Rb3LuCl6 [P21/c] by DFT (PBE) => ΔHf -2.2 eV atom⁻¹
YMgSi [Pnma, #62] by DFT (PBE) => ΔHf -0.6 eV atom⁻¹
NaCr₄VS₈ [Cm, #8] by r2SCAN meta-GGA => ΔHf -1.1 eV atom⁻¹
InGaSiS4 [I-4] by r2SCAN meta-GGA => ΔHf -0.7 eV atom⁻¹
BaCaSn [P6̄2m, #189] by r2SCAN meta-GGA => ΔHf -0.8 eV atom⁻¹
CsK₂As₇ [Cc, #9] by r2SCAN meta-GGA => ΔHf -0.5 eV atom⁻¹
K₂Ru₃BeP₄ [C222, #21] by r2SCAN+rVV10 => ΔHf -0.6 eV atom⁻¹
FeTaV₂O₈ [Immm, #71] by r2SCAN+U => ΔHf -2.5 eV atom⁻¹
Rb₄V₂O₇ [C2/m, #12] by r2SCAN meta-GGA => ΔHf -2.4 eV atom⁻¹
UFeAl [Cmcm, #63] by r2SCAN meta-GGA => ΔHf -0.1 eV atom⁻¹ [expt.: UFeAl (P-62m): formation enthalpy = -74.1 kJ/mol (high-temperature calorimetry)]
Ba₂FeP₂ [Ibam, #72] by r2SCAN meta-GGA => ΔHf -1.0 eV atom⁻¹
OsBe₄B [R3m, #160] by r2SCAN meta-GGA => ΔHf -0.2 eV atom⁻¹
Rb₂InCrCl₆ [Fm3̄m, #225] by r2SCAN+U => ΔHf -1.7 eV atom⁻¹
PtAu₂Zn₂ [I4/mmm, #139], spin-unpolarized by r2SCAN meta-GGA => ΔHf -0.4 eV atom⁻¹
LaAgAu [Pnma, #62] by r2SCAN meta-GGA => ΔHf -0.6 eV atom⁻¹
TbRh2Ge2 [I4/mmm] by r2SCAN meta-GGA => ΔHf -1.0 eV atom⁻¹